We ran HSE06 on BaIn2P2 in P2_1/m and found that its calculated electronic band gap is 0.91 eV.
When Hf2TiN2 in R3m is calculated with r²SCAN, the calculated electronic band gap is 0.00 eV.
We ran r²SCAN on Hf2ZrZnN in Cmcm and found that its calculated electronic band gap is 0.00 eV.
We ran HSE06 on chalcopyrite lithium indium telluride and found that its calculated electronic band gap is 2.24 eV. Experimentally, LiInTe2 (I-42d) has a band gap of 1.46 eV (chalcopyrite).
When Sn5W8O22 in P6_3/m is calculated with HSE06, the calculated electronic band gap is 2.42 eV.
We ran r²SCAN+rVV10 on Li2CuSn2 in I4_1/amd and found that its calculated electronic band gap is 0.00 eV.
We ran DD-r²SCANH with spin-orbit coupling on Zn4SeS3 in R3m and found that its calculated electronic band gap is 3.17 eV.
When CsPbLaF6 in Imm2 is calculated with DD-RSH-CAM with spin-orbit coupling, the calculated electronic band gap is 8.53 eV.